- ScCoGa3 in Pnma, No. 62: DFT (r2SCAN) shear elastic modulus 51 GPa, modulus of elasticity 131 GPa
- CdI2-type GeS2: HSE06+D3 computed E_g (direct) 2.11 eV, mass density 4.04 g cm⁻³, energy relative to competing phases 93 meV atom⁻¹ [experiment: GeS2 (orthorhombic, Fdd2): density 2.94 g/cm³ (287 K)]